First-principles data

Compound  Symmetry  Functional  Modulus of elasticity in shear [GPa]  E-modulus [GPa]
monoclinic Hf2CuBeAl2  No. 12  r2SCAN  88  217